Q: What does r2SCAN+U ΔSCF, scaled to measurement give for ordered LiSr0.75Ca0.25Ga0.75Al0.25N2 (No. 6)?
A: The estimated energy of the first Ce³⁺ 4f–5d absorption band is 2.25 eV.

Task: estimate the r2SCAN+U result for MgO12P4V (No. 15).
Answer: cell volume per atom 12 Å^3/atom